First-principles data

When an O atom (bonded to 3 In and 1 Ga; 3.06 Å from the defect) at an O vacancy holding one H (charge -1; as H on metal; the missing O was bonded to 1 In and 2 Zn; nearest metals Zn at 1.8 Å, Zn at 2.0 Å, In at 2.1 Å, In at 3.3 Å and Ga at 3.4 Å) in a-InGaZnO (In:Ga:Zn = 3:1:2) is calculated with HSE06 on r²SCAN geometries (remark: such values missed their lab check; a learned potential made the glass; it may ionize in a larger cell; metals trap two of the electrons, and in HSE06 such forms are almost never as stable as charge +1), the ¹⁷O quadrupolar coupling constant C_Q is 3.03 MHz.

We ran LAK + defect scattering theory on a defect pair of a missing Mo atom and a N interstitial in Mo3Al8 in C2/m, monoclinic (Mo(2a) vacancy, monoclinic angle β = 101°) (remark: not checked against measurements; only the initial slope, as a whole at.% may add far less; may not be converged with the cell's size) and found that its Δρ_0,avg/c in the dilute limit is 2120 μΩ cm per at.%.

When the recoil ejection of TiO from the surface of initially bare TiN(100), then modified (N replaced by 2 O: 5.6 per nm²) (kick along the outward normal to the group TiO as a whole with ligands that it shared with its neighbours, which has 1 Ti-N, 3 Ti-O and 1 O-Ti bonds to the surface and whose Ti is outermost, 0.71 nm² cell at 0 K, one trajectory after a recoil of 13.4 eV) is calculated with r²SCAN molecular dynamics, the local moment μ(TiO) (within atomic spheres, t = 92.98 fs) is 1.00 μ_B and the local moment μ(TiO) (within atomic spheres, t = 124.52 fs) is 1.07 μ_B.

We ran binary-encounter-Bethe (BEB) theory on G0W0 levels//ωB97X-D3(BJ) on gaseous SiF2(OEt) (name: ethoxodifluorosilicon) (remark: not checked against measurements) and found that its Maxwell-averaged electron ionisation rate coefficient ⟨σv⟩ at T_e = 2 eV is 1.4e-16 m³/s, its Maxwell-averaged electron ionisation rate coefficient ⟨σv⟩ at T_e = 3 eV is 1.3e-15 m³/s, its Maxwell-averaged electron ionisation rate coefficient ⟨σv⟩ at T_e = 5 eV is 1e-14 m³/s and its Maxwell-averaged electron ionisation rate coefficient ⟨σv⟩ at T_e = 10 eV is 6.5e-14 m³/s.

When CH3CH2CH2CH* → CH3CH2CH2C* + H* on the Al-terminated Ni2Al3(10-11) surface is calculated with RPBE//rev-vdW-DF2, the E_a from the adsorbed reactant is 1.52 eV.

We ran PBEsol on HSE06 geometries on a defect pair of a substitutional Te atom and a substitutional Ga atom in diamond cubic elemental silicon (charge 0, spin 1/2, about C3v symmetry, nucleus: Te with 3 Si at 2.61 to 2.62 Å and 1 Ga at 2.72 Å, part of the defect, 2.61 Å from the atom with the most spin) (remark: the cell is far too small for this state; sensitive to the k-mesh) and found that its spin density integrated over the atom's Voronoi cell is 0.025 electrons.

When a near-interface Ge dangling bond with three Ge back-bonds at GeO2/Ge(001) (1.5 Å into the Ge from interface 2, total charge 0, reaction: Ge-H + H2O → Ge-OH + H2) is calculated with HISS (remark: one path at one site in one model; the products have a lower arrangement; not checked against measurements), the ΔE of the final state (reference: passivated site alone at q = 0 and free H2O) is 0.42 eV.

When Zn on Ga's site next to Zn on Ga's site in wurtzite GaN in P63mc (charge -1, spin 1/2, about Cs symmetry, nucleus: Ga with 4 N at 1.93 to 1.96 Å, 4.91 Å from the atom with the most spin, mean of 2 alike) is calculated with r²SCAN on HSE06 geometries, the nuclear quadrupole coupling constant (NQCC) of gallium-69 is -5.71 MHz and the spin density integrated over the atom's Voronoi cell is 0.003 electrons.

When Y migration by the vacancy mechanism in TiB2 in P6/mmm (on Ti's site, paired with a vacancy of Ti) is calculated with RPBE on r²SCAN geometries (remark: not checked against measurements; activation energies built on it missed their lab check), the migration barrier within the (001) plane is 5.57 eV, the upper-bound activation energy for migration in three dimensions is 10.34 eV and the highest saddle-point energy for solute jumps, relative to the most stable solute–vacancy pair is 4.44 eV.

We ran r²SCAN+rVV10 on the band of the Mo-Cl stretch of Cl bonded to Mo (one mode per cell) at the reacting site after the step MoO2Cl2 → MoO2Cl* + Cl* on clean GaAs(110) slab (supercell cross-section 1.4 nm²) (remark: the product may have lower forms) and found that its band position (harmonic approximation) is 450 1/cm.

We ran optB86b-vdW on r²SCAN geometries on Be migration by the vacancy mechanism in ScAl in Pm-3m (on Al's site, paired with a vacancy of Al) (remark: the same calculation in r2SCAN missed its lab check; the whole cell distorts, so it may depend on the cell's size; an upper bound) and found that its diffusion activation energy at constant vacancy concentration is 2.54 eV.

When a defect pair of a missing N atom and a Ge substitutional on Al in 2H-aluminium nitride (μ_tot(q = -1) = 1 μB, μ_tot(q = -2) = 0 μB, q = -2 in a metastable atomic configuration) is calculated with r2SCAN (remark: one charge is never the lowest (negative U); a lower electronic state was found; such barriers missed their lab check, and real ones can be far lower), the classical barrier for electron capture at charge state -1 (configuration-coordinate diagram) is 0.14 eV and the electron capture barrier from Marcus theory (initial charge state -1) is 0.11 eV.

When a Zn atom (neighbours O at 1.88, 1.93 and 2.01 Å; nearest metal In at 2.66 Å; 1.86 Å from the defect) at an O vacancy holding one H (charge 0; as H on metal; the missing O was bonded to 2 In and 1 Zn; nearest metals Zn at 1.9 Å, In at 1.9 Å, In at 2.9 Å, In at 2.9 Å and Ga at 3.2 Å) in a-InGaZnO (In:Ga:Zn = 4:2:3) is calculated with HSE06 on r²SCAN geometries (remark: not checked against measurements; a learned potential made the glass; the isotropic part lacks core polarization; this form is never the stable one in HSE06), the Fermi contact term a_iso for ⁶⁷Zn is 185 MHz, the ⁶⁷Zn hyperfine principal value (smallest in magnitude) is 172 MHz, the principal value of A(⁶⁷Zn) with the second-largest magnitude is 174 MHz and the largest-magnitude principal component of the zinc-67 hyperfine interaction is 210 MHz.

We ran r²SCAN-D4//ωB97X-D3(BJ) on the gas-phase abstraction Sc(Me-amd)3 + H → Sc(CH3NC(CH2)NCH3)(Me-amd)2 + H2 (Me-amd: N,N'-dimethylacetamidinate) (remark: the same calculation in ωB97M-V missed its lab check on activation energies) and found that its activation enthalpy at 298 K relative to the separated reactants on the doublet surface is -0.4 kJ/mol.

We ran PBEsol ΔSCF on r²SCAN+rVV10 geometries on an O atom (in a molecule with no bond to the surface; bonded to H and C; donating an H bond to O) of intact adsorbed 2,2,6,6-tetramethyl-3,5-heptanedione (enol) on (101) face of alpha-cristobalite SiO2 with 2.4 O-bound trimethylsilyl groups and 2.4 OH groups per square nanometre (at a coverage of 0.61/nm²) (remark: its lab check passed, but had no case like this; one of several forms of this termination) and found that its O 1s binding energy (referenced to the vacuum level of the adsorbate-free surface, calibrated to one measured line) is 538.28 eV and its binding energy offset of the oxygen 1s photoemission peak from the substrate's own peak is 1.06 eV.

When single Nb atom on S-deficient freestanding monolayer 1T-PtS2, with a closest pair of S atoms removed from the top and bottom surfaces (transition state for permeation through the layer) is calculated with r²SCAN+rVV10, the distance of the atom from the monolayer mid-plane is 0.46 Å, the q_Bader(Nb) is 1.67 e, the local magnetic moment on the Nb atom from Hirshfeld partitioning is 0.27 μ_B, the M_tot is 1 μ_B, the shortest Nb–Pt interatomic distance is 2.37 Å and the shortest Nb–S interatomic distance is 2.38 Å.

When the etch step (*N)2Si(OH)2 + H2O(g) → (*N)Si(OH)3 + *NH (H2O breaking the Si-N back bond; once the site has reacted with 1 H2O) on Si3N4 (amorphous, surface NH2: 4.3 nm⁻², surface NH: 4.3 nm⁻²) (reacting Si: initial d(Si-O) = 1.65, 1.66 Å, d(Si-N) = 1.74, 1.74 Å, 1.74 Å bond broken, 1.16 nm² supercell) is calculated with HSE06-D3(BJ)//r²SCAN+rVV10 (remark: r2SCAN+rVV10 missed its lab check on barriers; its edge-sharing tetrahedra may be unusually reactive; one patch of a glass that a learned potential made; one site of one small amorphous model; the surface is metastable, as it has a lower form), the E_act (adsorbed reactants → TS) is 1.57 eV, the barrier height relative to the separated reactants is 0.86 eV and the reverse barrier is 1.35 eV.

When the band of the O-H stretch of OH bonded to Ga (one mode per cell) at the reacting site before the step O-H* + TiCl4 → O-TiCl3* + HCl on amorphous InGaZnO4 surface carrying 6.9 × 10¹⁴ OH/cm² (supercell cross-section 1.2 nm²) is calculated with PBEsol (remark: not checked against measurements; one small patch, and a learned potential made the glass; rough, from few k-points), the integrated IR absorption intensity per cell, summed over both in-plane polarisations is 14 km/mol.

We ran HSE06 on an O vacancy near the interface of amorphous SiO2 on β-Ga2O3(010) (2.4 Å into the β-Ga2O3 from interface 1, at a site bonded to 4 Ga, Fermi level at the VBM of β-Ga2O3, against O2 molecules) (remark: one site in one model; not checked against measurements) and found that its ΔE_f, charge state +2 is -2.62 eV, its ΔE_f, charge state +1 is 1.08 eV and its ΔE_f, charge state 0 is 4.01 eV.

When a Ga atom (neighbours O at 1.85, 1.87, 1.89, 1.97 and 2.12 Å; nearest metal Ga at 3.00 Å; 4.21 Å from the defect) at an O vacancy with one H 2.1 Å away (charge 0; as H on metal; the missing O was bonded to 2 Ga; the metals nearest to the vacant site are Ga at 1.2 Å, Ga at 2.2 Å, Ga at 3.2 Å, Ga at 3.5 Å and Ga at 3.5 Å) in amorphous Ga2O3 is calculated with HSE06 on r²SCAN geometries (remark: not checked against measurements; a learned potential made the glass; this method's Ga and In couplings were 30 to 70% too small in two measured radicals; the isotropic part lacks core polarization; this form is never the stable one in HSE06), the isotropic hyperfine coupling a_iso of gallium-69 is 21.4 MHz, the principal value of A(⁶⁹Ga) with the smallest magnitude is 20.1 MHz, the ⁶⁹Ga hyperfine principal value (intermediate in magnitude) is 20.6 MHz and the ⁶⁹Ga hyperfine principal value (largest in magnitude) is 23.4 MHz.

We ran HSE06 ΔSCF on r²SCAN+rVV10 geometries on a Si atom (in Cl5Si2; bonded to 2 Cl and Si, and to 3 O of the surface) of the adsorbed product of the step O-H* + Si2Cl6 → O-Si(SiCl3)Cl2* + HCl (SiCl3 = trichlorosilyl) on HfO2(001) (monoclinic, hydroxylated, bridging OH at 7.6 nm⁻²) (at a coverage of 0.95/nm²) (remark: not checked against measurements; the product may have lower forms) and found that its Si 2p3/2 binding energy shift relative to Si bonded to 3 Cl and Si in gas-phase Si2Cl6 is -1.96 eV.

We ran RPBE//rev-vdW-DF2 on the reaction IrO(Cp)* → Ir(Cp)* + O* on Ir(100) (remark: this method puts whole depositions too far uphill; an adsorbate's ring lies on the surface, and has nearly left its metal) and found that its ΔE of reaction with adsorbates at infinite separation is -0.71 eV.

We ran r²SCAN-D4//ωB97X-D3(BJ) on the pre-reaction complex for the gas-phase abstraction reaction GaF3 + GeH3 → GaF2 + GeH3F (doublet state) (remark: not checked against measurements) and found that its enthalpy change from the free reactants at 298 K is -57.1 kJ/mol.

We ran RPBE//rev-vdW-DF2 on RhF6(ads) → RhF5(ads) + F(ads) on Rh(111) at a B precoverage of 23.8 nm⁻² (cell cross-section 1.01 nm^2) (remark: the layer has a lower arrangement that the search missed; the surface itself rearranges; counts from the reactant's rearranged layer; it binds differently on the clean surface; the top lies below the separated reactants or products) and found that its change in apparent activation energy relative to the clean surface, both measured from the gas phase is -4.32 eV.